Simulation summary

formula; symmetry; case; functional; remark; result
HfWO5; #107; -; PET-OMAD-S (machine-learned potential); -; lowest optical-branch frequency at the BZ center (negative for an imaginary mode) -167.7 1/cm
Ge2SSe; -; sheet; HSE06@PBE; -; E_vac − E_VBM 4.87 eV
stannous oxide (SnO); -; sheet; SCAN; -; E_vac − E_VBM 5.65 eV
W2MoS3Se3; -; sheet, +3.6% in-plane uniaxial strain perpendicular to the shortest lattice vector; BLYP; doubtful; conduction band minimum below the vacuum level 3.76 eV